* ferroelectric orthorhombic HfO<sub>2</sub>, Y incorporated on the Hf sublattice complexed with the H interstitial (Y<sub>Hf</sub>–H<sub>i</sub>), charge +1, spin 1/2, about C1 symmetry, nucleus: Hf with 7 O at 2.09 to 2.25 Å, 2.1 Å from the atom with the most spin: r2SCAN on HSE06 geometries (remark: the electron may be partly the host's own) site spin magnetisation (Voronoi-cell integration) -0.011 electrons
* α-cristobalite SiO2(101) with 4.9 single silanols per nm², etch step (*O)2(*S)SiF + HF(g) + NH3(g) → (*O)(*S)SiF2 + *OH + NH3(g) (HF breaking the Si-O back bond, with NH3 as the proton's relay; S in place of one of the site's O neighbours), 1.63 nm² cell: rev-vdW-DF2//r2SCAN+rVV10 (remark: not checked against measurements) net reaction energy including product desorption, relative to the separated reactants 0.12 eV, reaction energy from the separated reactants to the separated products, at the best site found -0.26 eV